Calculated properties

N on O's site with added H near the interface of amorphous SiO2 on amorphous InGaZnO4 (model 2), 1.8 Å into the amorphous SiO2 from interface 1
functional: TASK
remark: one site in one model; a metastable level in HSE06; the passivant doesn't stay bonded at the defect; includes a wider rearrangement of the stack; an unsure charge correction; its depth differs with its charge; the same calculation in HSE06 missed its lab check
thermodynamic transition level ε(+4/+3) relative to the valence band maximum of amorphous InGaZnO4: 0.24 eV

near-interface N_O plus F in an a-Al2O3/a-InGaZnO4 stack, 6.5 Å from interface 1 on the amorphous InGaZnO4 side
functional: HISS
remark: one site in one model; a metastable level in HSE06; includes a wider rearrangement of the stack; an unsure charge correction; its depth differs with its charge; the same calculation in HSE06 missed its lab check
thermodynamic transition level ε(+5/+4) relative to the valence band maximum of amorphous InGaZnO4: 1.34 eV